Computed values

Calculations on Cl2 on Ir(111) precovered with 0.25 ML O in fcc sites, (2×2) cell (not dissociated, surface concentration 0.98E14 cm-2) with rev-vdW-DF2 (remark: at best metastable, as a reacted form is lower in r2SCAN+rVV10) yield a min. d(Cl–Ir), adsorbate Cl to surface Ir of 2.31 Å.